DFT results

Compound & Space group & Case & experiment & Functional & Remark & Result \\
\hline
ordered Ge$_{0.125}$Si$_{0.875}$ & Pmm2, #25 & 2 GPa & - & WC & - & cell volume per atom 20.0 Å³ per atom \\
potassium sodium tantalum oxide (KNaTa$_{2}$O$_{6}$) & P4/mmm, #123 & under biaxial strain of -1.2% in the (110) plane & - & SevenNet-0 (machine-learned potential) & - & cell volume per atom 12.7 Å³ per atom \\
wurtzite AlN & P63mc & - & band gap 6.2 eV (2H, direct) & HSEsol & - & calculated E$_{g}$ (direct) 5.336 eV \\
NbWSSe$_{3}$ & P3m1, #156 & - & - & GFN1-xTB (tight binding) & - & lowest ω$_{opt}$(Γ) (< 0 if imaginary) 13.98 cm^-1 \\
intermetallic Mg$_{2}$Cu & P6$_{2}$22, #180 & +2% uniaxial strain parallel to [1$\bar{1}$00] & unstrained Mg2Cu (Fddd): band gap 0 eV (metallic, no gap) & DFT (PBE) & - & calculated energy gap 0.00 eV \\
SnSi5C6 & P3m1 & -2.4% biaxial strain in the (0001) plane, other dimensions held & - & GFN1-xTB (tight binding) & - & harmonic mean of the directional hole effective masses 1.193 m_0; E$_{strain}$ 23.28 meV per atom; mean in-plane normal stress in the tension-positive convention -14.11 GPa \\
gold copper tin antimonide (Au$_{2}$Cu$_{2}$SnSb) & I4mm, #107 & - & - & DFT (PBEsol) & - & lattice parameter a 4.150 Å; lattice parameter c 12.55 Å; D$_{calc}$ 11.70 g/cm^3; average nearest-neighbor distance ⟨d$_{NN}$⟩ 2.668 Å \\
L12 TiPt3 & Pm-3m & - & - & DFT (PBEsol) & doubtful & DOS within ~0.2 eV of E$_{F}$ 0.380 states/eV per atom \\
MoSeTe & - & sheet, -0.75% uniaxial strain in its plane, at right angles to a shortest lattice vector & - & HSE06@PBE & - & calculated E$_{g}$ (direct) 1.759 eV \\
ideal beta-cristobalite germanium(IV) oxide & - & - & - & DFT-LDA & doubtful & average nearest-neighbor distance ⟨d$_{NN}$⟩ 1.722 Å; lattice parameter a 7.953 Å; mean Ge-site bond distance (CN = 4) 1.722 Å \\
elemental tantalum & Im$\bar{3}$m, #229 & - & - & DFT (PBEsol) & - & DOS within ~0.2 eV of E$_{F}$ 1.306 states/eV per atom; mean Fermi velocity ⟨v$_{F}$⟩ 6.119 10⁵ m/s \\
wurtzite magnesium monosulfide & P6$_{3}$mc, #186 & - & - & RPBE & - & calculated energy gap 3.60 eV \\
AlBN$_{2}$ & P$\bar{6}$m2, #187 & - & - & MS2 & - & electron effective mass 0.80 m_0 \\
scandium gallium oxide (ScGaO$_{3}$) & R3c, #161 & in the ScAlO$_{3}$ lattice & - & DFT (PBEsol) & doubtful & electron effective mass 0.61 m_0 \\
hexagonal moly disilicide & - & under biaxial strain of +2.4% in the (0001) plane & - & DFT (PBEsol) & - & E$_{strain}$ 19.00 meV per atom; mean in-plane normal stress in the tension-positive convention 9.198 GPa \\
Al$_{2}$BN$_{3}$ & P6$_{3}$mc, #186 & 8 GPa & - & GLLB-SC & - & harmonic mean of the directional hole effective masses 0.865 m_0 \\